Calculated properties

crystal; space group; method; permittivity at 633 nm (ε1); permittivity at 633 nm (ε2)
Hf2PdTi; #123; DFT-r2SCAN; -9.9; 21